crystal	theory	interfacial cleavage energy [J/m^2]	interfacial work of adhesion (bounded above by 2γ of the metal) [J/m^2]	wetting angle θ [degrees]	vertical distance across the interface [Å]
Cu(111) on Zr-ended Zr2SnC(0001) (211 MAX structure)	r2SCAN+rVV10	3.89	3.71	0	2.38